ordered Hf0.5Zr0.5O2 [Pc], lanthanum replacing zirconium paired with yttrium replacing zirconium (LaZr–YZr), polar orthorhombic phase, Hf and Zr in alternate (001) planes, charge 0, atom: O with 1 O at 1.50 Å, 1 Hf at 2.13 Å, 1 Y at 2.16 Å and 1 La at 2.96 Å, 2.2 Å from the defect
functional: HSE06 ΔSCF on r²SCAN geometries
remark: such values missed their lab check
O 1s binding energy shift with respect to the corresponding site in the pristine bulk: 2.97 eV
O 1s BE shift referenced to the mean over O sites in the pristine host: 2.73 eV

bare Al(111) surface, band of the antisymmetric deformation of CH3 bonded to N (4 modes per cell) at the reacting site after the step SiMe3* → SiMe2* + Me* (earlier: SiMe3(NMe2) dissociates at its bond to NMe2), 1.1 nm² cell
functional: rev-vdW-DF2
remark: such values missed their lab check in r2SCAN+rVV10; the product may have lower forms
harmonic band position averaged over modes with intensities as weights: 1437 1/cm

a-InGaZnO4 terminated by OH at an areal density of 6.9 nm⁻², band of the bend of OH bonded to Ga and In (the 3rd highest in wavenumber of 3 such; 2 modes per cell) at the reacting site before the step O-H* + AlMe3 → O-AlMe2* + CH4, 1.2 nm² cell
functional: rev-vdW-DF2
remark: not checked against measurements; one small patch, and a learned potential made the glass
IR band intensity per simulation cell (electric field along the surface normal): 11 km/mol

single Ag-for-Si substitution 0.5 Å deep in the Si/Ti-terminated C54-TiSi2(131) slab, axes a < b < c
functional: rev-vdW-DF2
z(Ag) − z(top atoms of clean surface): 0.04 Å
off-site displacement of Ag: 0.60 Å
Ag–Si NN distance: 2.51 Å
Ag–Ti NN distance: 2.73 Å
partial charge on Ag from Bader analysis: -0.40 e
maximum relaxation distance of any host atom: 0.20 Å

magnesium oxide, gold replacing magnesium (AuMg), net spin 2 μB at charge +1 and 1 μB at charge 0
functional: DFT-HSE06
remark: the spin is unsure
donor level (0/+) above Ev: 2.41 eV
donor level (0/+) below Ec: 4.13 eV

initially clean m-ZrO2(001) with 8.4 HCl/nm² adsorbed (rearranged structure), 1.07 nm² cell
functional: r²SCAN+rVV10
remark: a rebuilt layer, which a real surface needn't reach; from a provisional projection
initial-state average ICOHP of the back bonds to O left unbroken, for surface Zr that gains 2 added Cl neighbors: -4.93 eV
post-modification mean ICOHP of surviving back bonds to O at surface Zr bonded to 2 added Cl: -4.27 eV

CdTe (space group F-43m) doped with 9.0×10²⁰ cm⁻³ N occupying 6.25% of the Te sublattice, periodic array of neutral dopants, at the undoped r2SCAN+rVV10 lattice, no spin-orbit coupling
functional: DFT-r2SCAN
remark: not checked against measurements
height of the valence-band maximum (VBM) above the Fermi energy: 0.173 eV
EC − EF: 1.030 eV

Ga2O3 in the amorphous state, O atom (bonded to 3 Ga; 3.46 Å from the defect) (the lower in coupling of 2 such) at interstitial H (charge +1; as a hydroxyl; nearest metals Ga at 2.3 Å, Ga at 2.3 Å, Ga at 2.5 Å, Ga at 2.5 Å and Ga at 3.1 Å)
functional: HSE06 on r²SCAN geometries
remark: such values missed their lab check; a learned potential made the glass
¹⁷O NMR quadrupolar coupling parameter C_Q: 6.45 MHz